amorphous SiO2 surface bearing 4.1 OH groups per nm², reaction O-H* + Ru(acac)3 → O-Ru(acac)2* + Hacac (Ru(acac)3 = tris(acetylacetonato)ruthenium) at a full inhibitor layer of bis(dimethylamino)dimethylsilane (bound by SiMe2(NMe2)2 + H* → SiC4H12N* + C2H7N; 2.1 per nm²), less one molecule per cell,, 1.45 nm² periodic slab, gas held at 10 Pa / transition-state theory on rev-vdW-DF2//r2SCAN+rVV10 (remark: not checked against measurements; one patch of a glass that a learned potential made; the reference layer relaxed to a lower form; the slab has a lower form; with estimated vibrations) / base-10 logarithm of the per-site net rate in s⁻¹ at 150 °C, assuming no competing reactions -8.7
amorphous HfO2 with 6.7 F per nm², reaction MoO2Cl2 → MoO2Cl* + Cl*, 1.19 nm² cell, gas at 10 Pa / transition-state theory on rev-vdW-DF2//r2SCAN+rVV10 (remark: this method missed its lab check on sticking probabilities; includes a rearrangement of the surface; one patch of a glass that a learned potential made; the slab has a lower form; with estimated vibrations) / lg(k/s⁻¹) for the reaction starting from the adsorbed state, 250 °C 0.4
Si(100)-(2×1), with one OH and one H on each dimer, and every OH on the same side of the row versus methylated amorphous SiO2 (a model of SiOCH), with 2.8 Si-CH3 and 1.4 OH per nm², initial uptake of tricarbonyl(2,3-dimethylbutadiene)ruthenium with no inhibitor, precursor at 10 Pa / transition-state theory on r2SCAN+rVV10 (no better than guessing on published processes) (remark: this method missed its lab check on sticking probabilities; first steps on ideal surfaces, not a film's selectivity; one patch of a glass that a learned potential made; the limits are for a further step that takes 1 s or no time; the slab may have a lower form; this approach missed its lab check on selectivity; uptake on SiOCH may be too low) / lower limit of log10 of the uptake rate on hydroxylated Si over that on SiOCH (250 °C) -3.6 / lower limit of log10 of the uptake rate on hydroxylated Si over that on SiOCH (350 °C) -2.7 / upper limit of log10 of the uptake rate on hydroxylated Si over that on SiOCH (250 °C) 0.8 / upper limit of log10 of the uptake rate on hydroxylated Si over that on SiOCH (350 °C) 2.1
bare Ru(0001) slab, reaction HfCp2Me2 → C12H15Hf* + H* (by C-H scission; HfCp2Me2 = bis(cyclopentadienyl)dimethylhafnium) at a full inhibitor layer of (dimethylamino)trimethylsilane (bound by SiMe3(NMe2) → SiC5H14N* + ½ H2; 1.9 per nm²), in-plane cell area 1.57 nm² / rev-vdW-DF2//r2SCAN+rVV10 (remark: not checked against measurements; the inhibitors move aside, over an unknown barrier) / saddle-point energy relative to the isolated reactants 0.19 eV / barrier height measured from the adsorbed state 0.72 eV / shift of the transition-state energy by the inhibitor, inhibited less uninhibited surface, each at its best site 1.22 eV / final-state energy with products adsorbed, relative to reactants at infinite separation -0.66 eV
Si0.5Ge0.5(100)-(2×1), with one Cl on each dimer atom, reaction Cl* + Si3H8 → H* + SiH(SiH3)2Cl, 1.22 nm² cell, gas at 10 Pa / transition-state theory on HSE06-D3(BJ)//r2SCAN+rVV10 (remark: r2SCAN+rVV10 missed its lab check on sticking probabilities; one random arrangement of the alloy) / kB T² d ln k/dT for the reaction from the adsorbed state at 250 °C 1.37 eV / lg(k/s⁻¹) for the reaction starting from the adsorbed state, 250 °C -2.4 / decadic logarithm of the reverse reaction rate constant, k in s⁻¹, at 250 °C -4.0 / log10 of the reaction probability per surface collision at 250 °C -15.5
bare W(110), reaction HfCl4 → HfCl3* + Cl* at a full inhibitor layer of (dimethylamino)dimethyl(3,3,3-trifluoropropyl)silane (bound by SiMe2(C2H4CF3)(NMe2) → SiC6H13NF3* + CH3*; 1.3 per nm²), less one molecule per cell,, 1.48 nm² cell, gas at 10 Pa / transition-state theory on optB88-vdW//r2SCAN+rVV10 (remark: not checked against measurements; the product can fall back, so it assumes a further step that takes 1 s; with estimated vibrations) / base-10 logarithm of the per-site net rate in s⁻¹ at 150 °C, assuming no competing reactions 0.5 / base-10 logarithm of the per-site net rate in s⁻¹ at 250 °C, assuming no competing reactions 0.5 / base-10 logarithm of the per-site net rate in s⁻¹ at 350 °C, assuming no competing reactions 0.5
hydrogen-terminated silicon (110) surface with one H atom on each topmost Si, reaction Si3H8 → SiH2(SiH3)* + SiH3* (opening one of the surface's Si-Si bonds), in-plane cell area 1.25 nm² / rev-vdW-DF2//r2SCAN+rVV10 (remark: not checked against measurements) / ΔEr for forming the adsorbed products from the non-interacting reactants, with the surface annealed 0.69 eV
clean TiN(100), RuO4 adsorbed on a full inhibitor layer of 1-octanethiol (bound by OctSH → C8H17S* + ½ H2; 5.6 per nm²), less one molecule per cell,, 1.78 nm² periodic slab, gas held at 10 Pa / transition-state theory on rev-vdW-DF2//r2SCAN+rVV10 (remark: not checked against measurements; the reference layer relaxed to a lower form; with estimated vibrations) / log10 of the fractional coverage of physisorbed or chemisorbed intact molecules in equilibrium with the gas at 250 °C, not counting reactions 0.0